DFT results

Compound & Case & Functional & Remark & Average formation energy per adsorbate with respect to BH$_3$ and H$_2$ gases, 2.5 adsorbates/nm² [eV] \\
\hline
BH* on Mo(111) & 1.2 nm² surface supercell & optB88-vdW//rev-vdW-DF2 & lies above a mixture of thinner and denser layers in rev-vdW-DF2 & -1.96 \\